r2SCAN+rVV10 gives the etch step (*O)3Si(OH) + HF(g) → (*O)3SiF + H2O(g) (HF replacing OH, with a neighbouring group of the surface as the proton's relay) on α-cristobalite SiO2(101) with 4.9 single silanols per nm² (1.63 nm² cell) a silicon-fluorine distance in the transition-state geometry, for the bond that forms of 1.78 Å, a O-H distance at the transition state (a bond that the reaction forms, shorter of two) of 1.00 Å, a O-H distance at the transition state (a bond that the reaction forms, longer of two) of 1.69 Å, a fluorine-hydrogen distance in the transition-state geometry, for the bond that breaks of 1.72 Å, an oxygen-hydrogen distance in the transition-state geometry, for the bond that breaks of 1.04 Å and a silicon-oxygen distance in the transition-state geometry, for the bond that breaks of 1.72 Å. r2SCAN+rVV10 predicts that the etch step (*Si)3Si• + CF4(g) → (*Si)3SiF + CF3(g) (the dangling bond taking F from CF4) on Si(111):F with one F per top Si (1.15 nm² surface cell) has a silicon-fluorine distance in the transition-state geometry, for the bond that forms of 1.94 Å, a fluorine-carbon distance in the transition-state geometry, for the bond that breaks of 1.73 Å and a lower bound for the TS imaginary mode (magnitude) of 627 cm-1.